First-principles data

Calculations on an unsupported (100) nanosheet comprising 6 cationic layers of orthorhombic Pca21-Hf0.5Zr0.5O2 (P ∥ c, alt. Hf/Zr planes, O swapped for NH on both sides, 1 per side per 26 Å²) with r²SCAN+rVV10 (remark: not checked against measurements) yield a surface stress σ_s parallel to the 5.04 Å side of the cell (+ tensile, − compressive) of 0.06 N/m, a surface stress perpendicular to the 5.04 Å cell edge (tensile positive) of 0.20 N/m and a shear surface stress along the 5.04 Å cell edge (absolute value) of 5.39 N/m.
With r²SCAN+rVV10, we obtain for an unsupported (010) nanosheet comprising 6 cationic layers of orthorhombic Pca21-HfO2 (polar axis ∥ c, 1 O_ads (peroxide)/26 Å² on each face) (remark: not checked against measurements) a surface stress σ_s parallel to the 5.04 Å side of the cell (+ tensile, − compressive) of 3.89 N/m, a surface stress perpendicular to the 5.04 Å cell edge (tensile positive) of 3.84 N/m and a shear surface stress along the 5.04 Å cell edge (absolute value) of 3.40 N/m.